[DFT (r2SCAN)] amorphous In-Ga-Zn oxide (In:Ga:Zn = 2:1:1), Zn atom (with a share of the trapped electrons; neighbours O at 1.93, 1.95 and 2.13 Å; nearest metal In at 2.64 Å; 1.68 Å from the defect) at an O vacancy (charge 0; the missing O was bonded to 3 In and 1 Zn; nearest metals Zn at 1.7 Å, In at 2.1 Å, In at 2.1 Å, In at 2.6 Å and In at 3.5 Å) (remark: such values missed their lab check; a learned potential made the glass): ⁶⁷Zn quadrupolar coupling constant C_Q = 18.8 MHz, ηQ = 0.16
[HSE06 on r2SCAN geometries] amorphous oxide of In and Zn in the atomic ratio 1:5, Zn atom (bonded to 4 O; 3.10 Å from the defect) at interstitial H (charge -1; as a hydroxyl; nearest metals Zn at 2.4 Å, Zn at 2.4 Å, Zn at 2.6 Å, Zn at 2.8 Å and Zn at 2.9 Å) (remark: such values missed their lab check; a learned potential made the glass; it may ionize in a larger cell; metals trap two of the electrons, and in HSE06 such forms are almost never as stable as charge +1; includes a lasting rearrangement of the glass): ⁶⁷Zn quadrupolar coupling constant C_Q = 17.9 MHz
[r2SCAN with semicore states] amorphous multicomponent oxide with In, Ga and Zn cations in a mole ratio of 5:1:6, Zn atom (bonded to 5 O at 2.02 to 2.24 Å), defect-free quenched configuration #2 (remark: such values missed their lab check; a learned potential made the glass): ⁶⁷Zn quadrupolar coupling constant C_Q = 19.3 MHz
[DFT (r2SCAN)] amorphous multicomponent oxide with In, Ga and Zn cations in a mole ratio of 1:2:1, Zn atom (bonded to 5 O; 3.44 Å from the defect) at an O vacancy (charge 0; the missing O was bonded to 2 Ga and 1 Zn; nearest metals Ga at 1.5 Å, Ga at 1.6 Å, Zn at 2.1 Å, Zn at 3.4 Å and Ga at 3.5 Å) (remark: such values missed their lab check; a learned potential made the glass): ⁶⁷Zn quadrupolar coupling constant C_Q = 20.0 MHz, ηQ = 0.81
[HSE06 on r2SCAN geometries] amorphous oxide of Ga and Zn in the atomic ratio 1:5, Zn atom (bonded to 4 O and 1 H; to 4 O without the defect; 1.77 Å from the defect) at an O vacancy holding one H (charge -1; as H on metal; the missing O was bonded to 2 Ga and 1 Zn; nearest metals Ga at 1.7 Å, Zn at 1.8 Å, Ga at 2.5 Å, Zn at 3.1 Å and Zn at 3.3 Å) (remark: such values missed their lab check; a learned potential made the glass; metals trap two of the electrons, and in HSE06 such forms are almost never as stable as charge +1): ⁶⁷Zn quadrupolar coupling constant C_Q = 20.7 MHz
[LAK on r2SCAN geometries] reduced-density amorphous InGaZnO₄ (ρ = 4.75 g cm⁻³), Zn atom (bonded to 3 O; 3.68 Å from the defect) at interstitial H (charge +1; as a hydroxyl; nearest metals Zn at 2.5 Å, Ga at 2.6 Å, Zn at 2.6 Å, In at 2.6 Å and In at 2.8 Å) (remark: such values missed their lab check; a learned potential made the glass): ⁶⁷Zn quadrupolar coupling constant C_Q = 51.6 MHz
[DFT (r2SCAN)] amorphous In-Ga-Zn oxide (In:Ga:Zn = 3:2:1), Zn atom (bonded to 5 O at 1.93 to 2.12 Å), defect-free, quenched sample 2 (remark: such values missed their lab check; a learned potential made the glass): ⁶⁷Zn quadrupolar coupling constant C_Q = 24.8 MHz, ηQ = 0.37
[DFT (r2SCAN)] amorphous multicomponent oxide with In, Ga and Zn cations in a mole ratio of 1:1:2, Zn atom (bonded to 3 O; to 4 O without the defect; 1.84 Å from the defect) at an O vacancy (charge 0; the missing O was bonded to 1 In and 2 Zn; nearest metals In at 1.8 Å, Zn at 1.8 Å, Zn at 2.2 Å, Zn at 2.8 Å and In at 3.4 Å) (remark: such values missed their lab check; a learned potential made the glass): ⁶⁷Zn quadrupolar coupling constant C_Q = 24.3 MHz, ηQ = 0.44
[HSE06 on r2SCAN geometries] amorphous multicomponent oxide with In, Ga and Zn cations in a mole ratio of 1:1:4, Zn atom (bonded to 5 O; 3.75 Å from the defect) at interstitial H (charge -1; as a hydroxyl; nearest metals Zn at 2.4 Å, Zn at 2.5 Å, Ga at 2.5 Å, Ga at 2.8 Å and In at 3.2 Å) (remark: such values missed their lab check; a learned potential made the glass; it may ionize in a larger cell; metals trap two of the electrons, and in HSE06 such forms are almost never as stable as charge +1; includes a lasting rearrangement of the glass; the sign means little, as η is near 1): ⁶⁷Zn quadrupolar coupling constant C_Q = -23.8 MHz
[DFT (r2SCAN)] amorphous oxide of In and Zn in the atomic ratio 1:3, Zn atom (bonded to 5 O; to 4 O without the defect; 3.52 Å from the defect) at an O vacancy (charge 0; the missing O was bonded to 1 In and 3 Zn; nearest metals Zn at 1.7 Å, In at 1.9 Å, Zn at 2.1 Å, Zn at 2.4 Å and Zn at 3.2 Å) (remark: such values missed their lab check; a learned potential made the glass; it may ionize in a larger cell): ⁶⁷Zn quadrupolar coupling constant C_Q = 22.1 MHz, ηQ = 0.32
[HSE06 on r2SCAN geometries] amorphous oxide of Ga and Zn in the atomic ratio 1:2, Zn atom (bonded to 4 O and 1 H; to 4 O without the defect; 1.72 Å from the defect) at interstitial H (charge -1; as H on metal; nearest metals Zn at 1.7 Å, Zn at 1.7 Å, Zn at 2.6 Å, Ga at 2.6 Å and Zn at 3.4 Å) (remark: such values missed their lab check; a learned potential made the glass; usually not the lowest form at this charge): ⁶⁷Zn quadrupolar coupling constant C_Q = 15.7 MHz
[DFT (r2SCAN)] amorphous oxide of In and Zn in the atomic ratio 2:1, Zn atom (bonded to 4 O at 1.98 to 2.05 Å), defect-free quenched configuration #2 (remark: such values missed their lab check; a learned potential made the glass): ⁶⁷Zn quadrupolar coupling constant C_Q = -15.0 MHz, ηQ = 0.69